compound	space group	method	volumetric mass density [g/cm³]	decomposition energy (negative if stable) [meV/atom]	E_coh per atom [eV per atom]
Cd₃O₂S	Cc	r2SCAN	5.91	88	2.99